First-principles data

With rev-vdW-DF2, we obtain for the band of the bend of SiH bonded to Ge and two Si (2 modes per cell) at the reacting site after the step Cl* + H* → HCl(g) (at two bonded surface atoms (Ge-Cl and Ge-H)) on otherwise H-covered Si(110) (1.3 nm² cell) (remark: not checked against measurements; the product may have lower forms) an infrared band strength per cell for out-of-plane polarisation of 2.2 km/mol.

Calculations on the band of the bend of OH bonded to Si (mixed with the Si-O stretch of OH bonded to Si; motion of the slab's own bonds; 2 modes per cell) at the reacting site after the step O-Hf(C5H5)(NMe2)2* → O-HfH(C5H5)(NMe2)* + MeN=CH2 (earlier: HfCp(NMe2)3 binds at O-H and loses NMe2 as HNMe2) on Q³ α-cristobalite SiO2(101) surface (4.9 SiOH nm⁻²) (1.6 nm² surface cell) with PBEsol (remark: not checked against measurements; the product may have lower forms) yield an infrared band strength per cell for out-of-plane polarisation of 3.2 km/mol.